formula; symmetry; case; method; remark; result
S₄Se₂Sn₃; P3̄m1, No. 164; -; PBE+D3(BJ); -; "reciprocal of the direction-averaged inverse hole effective mass 0.584 m_e; Hill-averaged shear modulus GH 21.79 GPa; VRH Young's modulus 54.08 GPa; second-order elastic constant C11 117.0 GPa; second-order elastic constant C12 31.63 GPa"
In3PAs2; I-4m2; -; DFT (r2SCAN); -; reciprocal of the direction-averaged inverse hole effective mass 0.077 m_e
BiIO; Pnma, No. 62; -; PBEsol+D3; -; reciprocal of the direction-averaged inverse hole effective mass 0.864 m_e
Mg₂SeTe₃Zn₂; Fmm2, No. 42; -; DFT (r2SCAN); -; reciprocal of the direction-averaged inverse hole effective mass 0.388 m_e
Al₄As₂PSb; Cm, No. 8; -; DFT-PBEsol; -; "reciprocal of the direction-averaged inverse hole effective mass 0.242 m_e; Hill-averaged shear modulus GH 37.51 GPa; VRH Young's modulus 95.32 GPa; νH 0.271; Vickers hardness predicted by an empirical model 5.663 GPa"
beta-Cu₂HgI₄; I4̄2m, No. 121; +2.4% strain along [110], no Poisson relaxation; DFT (LDA); doubtful: the gap is so narrow that the bands may be inverted; reciprocal of the direction-averaged inverse hole effective mass 0.334 m_e
CdMg₂O₅Zn₂; R3m, No. 160; -; DFT-PBEsol; -; reciprocal of the direction-averaged inverse hole effective mass 0.692 m_e
1T-HfS₂; P3̄m1, No. 164; +2% strain applied along the [11̄00] axis; LDA (VWN); -; reciprocal of the direction-averaged inverse hole effective mass 0.626 m_e
Ga₂InN₃; P3̄m1, No. 164; -; DFT (LDA); doubtful; reciprocal of the direction-averaged inverse hole effective mass 0.649 m_e
Ag₃Cl₄Cu; R3̄m, No. 166; -; GFN1-xTB (tight binding); doubtful; reciprocal of the direction-averaged inverse hole effective mass 5.406 m_e
W2Mo2SeTe7; P3m1; -; rev-vdW-DF2; -; reciprocal of the direction-averaged inverse hole effective mass 1.359 m_e
rock-salt HNa; -; -1.2% strain applied along the [001] axis; DFT (LDA); doubtful; reciprocal of the direction-averaged inverse hole effective mass 1.353 m_e
SSeZr; -; 2D sheet; DFT-PBEsol; -; reciprocal of the direction-averaged inverse hole effective mass 0.192 m_e
O₆Pb₂SnTi; R3m, No. 160; -; DFT-PBE; -; reciprocal of the direction-averaged inverse hole effective mass 0.856 m_e
MgO₆Sn₂Zn; R3, No. 146; -; DFT-PBEsol; -; reciprocal of the direction-averaged inverse hole effective mass 2.087 m_e
InI; -; sheet, +1% uniaxial strain in its plane, at right angles to a shortest lattice vector; DFT (LDA); -; "reciprocal of the direction-averaged inverse hole effective mass 0.225 m_e; strain energy Es 0.101 meV per atom; 2D uniaxial stress σ (positive in tension) 0.064 N/m"
SnSi3O8; C2/m; +1.5% shear strain between [100] and [010]; DFT (LDA); -; reciprocal of the direction-averaged inverse hole effective mass 1.428 m_e
Br₃ClLi₄; Pm3̄m, No. 221; +3.38% [001]/[110] shear strain; DFT (r2SCAN); -; "reciprocal of the direction-averaged inverse hole effective mass 0.961 m_e; strain energy Es 1.589 meV per atom; shear component of the stress tensor 0.741 GPa"
GeC3O8; C2; -; SCAN; -; reciprocal of the direction-averaged inverse hole effective mass 2.081 m_e
Ge₂HfO₆Ti; Fm3̄m, No. 225; -; DFT (LDA); doubtful; reciprocal of the direction-averaged inverse hole effective mass 1.514 m_e
C₂SiTi; P3m1, No. 156; biaxially strained by +3% in the (0001) plane; DFT-PBEsol; -; "reciprocal of the direction-averaged inverse hole effective mass 4.914 m_e; strain energy Es 23.03 meV per atom; average in-plane stress (tensile positive) 10.28 GPa"
Cl₄Zr; P2/c, No. 13; at 1.5 GPa; PBE+D3(BJ); doubtful; reciprocal of the direction-averaged inverse hole effective mass 1.456 m_e
F₆HfLi₂; P3̄1m, No. 162; -; DFT-PBEsol; doubtful; reciprocal of the direction-averaged inverse hole effective mass 2.179 m_e
Na₂O₃Se; P321, No. 150; -; DFT-PBEsol; -; reciprocal of the direction-averaged inverse hole effective mass 6.293 m_e